First-principles data

double perovskite Sr2CrOsO6 [R-3] / r²SCAN / r2SCAN saturation magnetization μ_0M_s 0.00 T
KGeP [P-43m] / r²SCAN / volume 26.7 Å3/atom